Simulation summary

r2SCAN+D3(BJ) gives hexagonal AgAuAl2O4 (space group P-6m2, #187) (+3% [0001] uniaxial strain, lateral dimensions fixed) an E(ε) − E(0) of 14.23 meV per atom and an applied uniaxial stress (σ > 0 for tension) of 13.98 GPa. PBEsol predicts that RuNiIr (space group I4mm) has an electrical resistivity at 300 K of 11.4 micro-ohm cm. r2SCAN+D3(BJ) gives trigonal HfZrSnSe6 (space group P312, #149) (under biaxial strain of -1.5% in the (0001) plane) a computed lowest direct bandgap of 0.549 eV. HSE06 gives cubic Mg2ScAg (space group F-43m, #216) a D(E) averaged from about 0.2 eV below to about 0.2 eV above EF of 0.510 states/eV per atom, an average vF of 5.140 10⁵ m/s, a VRH shear modulus G of 31.16 GPa, an aggregate Young's modulus Y (VRH) of 79.11 GPa, a single-crystal elastic constant C11 of 74.98 GPa and a single-crystal elastic constant C12 of 48.26 GPa. HISS gives trigonal Tl2Ga2S3Te (space group P3m1, #156) (external pressure of 0.5 GPa) a computed lowest direct bandgap of 0.916 eV. rVV10 gives monoclinic HfSe2I2 (space group C2/m, #12) an atomic volume of 32.6 Å³/atom. PBEsol predicts that orthorhombic HgSe (space group Pmmn, #59) has a unit-cell parameter a of 4.348 Å, a b lattice parameter of 13.61 Å, a length of lattice vector c of 6.425 Å, a calculated density of 7.325 g/cm^3 and a nearest-neighbor distance averaged over all atoms of 2.630 Å. As measured, HgSe (tiemannite, F-43m) has a density of 8.24 g/cm³ (calculated from X-ray cell). EAM (force field) gives CoPtCu10 (space group C2/m) (remark: without LO-TO splitting) a top zone-centre optical mode of 290 cm⁻¹. r2SCAN gives rhombohedral V2PdN (space group R-3m, #166) (remark: doubtful) an intraband plasma energy for polarisation parallel to the c axis of 3.854 eV and a ρ × λ parallel to the c axis of 12.78 10⁻¹⁶ Ω m². PET-OMAD-S (machine-learned potential) gives rock-salt InSe (under biaxial strain of +1.5% in the (001) plane) an atomic volume of 25.0 Å³/atom. PBEsol gives orthorhombic LaYOs2Ge2Si4 (space group Amm2, #38) a D(E) averaged from about 0.2 eV below to about 0.2 eV above EF of 0.373 states/eV per atom, a VRH shear modulus G of 59.48 GPa, an aggregate Young's modulus Y (VRH) of 154.5 GPa, a VRH Poisson's ratio of 0.298, a vL (polycrystal) of 5.094 km s⁻¹ and a transverse wave speed cT in a polycrystalline solid of 2.730 km s⁻¹. r2SCAN gives trigonal Re2SSe3 (space group P-3m1, #164) a D(E) averaged from about 0.4 eV below to about 0.4 eV above EF of 0.628 states/eV per atom. rVV10 gives trigonal Ti3S2Se4 (space group P-3m1, #164) a D(E) averaged from about 0.2 eV below to about 0.2 eV above EF of 0.297 states/eV per atom. PBEsol gives PtRh3Cu2Al6 (space group I4mm) an enthalpy of formation of -0.78 eV per atom. M06-SX predicts that rhombohedral P2SSe2 (space group R-3m, #166) has a computed lowest direct bandgap of 0.959 eV. HSE06 predicts that Fr2KScBr2Cl4 (space group I4/mmm) has a computed lowest direct bandgap of 5.211 eV. PBE0 predicts that rhombohedral Te3Se5O18 (space group R3, #146) has a computed bandgap of 3.53 eV. PET-OMat-S (machine-learned potential) gives tetragonal ZrPtPdZn (space group I-4m2, #119) an atomic volume of 16.4 Å³/atom. PBEsol predicts that cubic SiGe (space group I213, #199) (in the SiSn lattice) (remark: doubtful) has an electrical resistivity at 300 K of 41.5 micro-ohm cm. PBEsol predicts that orthorhombic Ag2CdPbS2Se2 (space group Fmm2, #42) (under +2.4% shear between [100] and [010]) has a min. optical phonon freq. at Γ (imag. as negative) of 30.87 cm⁻¹. HSEsol+SOC predicts that orthorhombic HfGa2 (space group Cmcm, #63) has a computed bandgap of 0.00 eV. PET-OMat-S (machine-learned potential) gives orthorhombic La2RhGe (space group Amm2, #38) a min. optical phonon freq. at Γ (imag. as negative) of 53.83 cm⁻¹. PBEsol predicts that tetragonal Sc2TiAlC (space group P4/mmm, #123) has a D(E) averaged from about 0.2 eV below to about 0.2 eV above EF of 0.468 states/eV per atom, a VRH shear modulus G of 97.95 GPa, an aggregate Young's modulus Y (VRH) of 231.8 GPa, a single-crystal elastic constant C11 of 269.5 GPa, a single-crystal elastic constant C12 of 32.54 GPa and a single-crystal elastic constant C13 of 51.10 GPa. HSE06 gives cubic Mg2AlNbO6 (space group Fm-3m, #225) a computed lowest direct bandgap of 3.194 eV.